Calculated properties

When Cs3Pu(PO4)2 [C2/m] is calculated with r2SCAN+U, the P–O nearest-neighbor distance is 1.52 Å, the Pu–O nearest-neighbor distance is 2.35 Å and the Cs–O nearest-neighbor distance is 2.92 Å.
When trigonal Pt$_{8}$Y$_{3}$Ca [P3m1, #156] is calculated with r²SCAN, the minimum Pt–Pt interatomic distance is 2.67 Å, the Y–Pt nearest-neighbor distance is 3.12 Å and the Ca–Pt nearest-neighbor distance is 3.16 Å.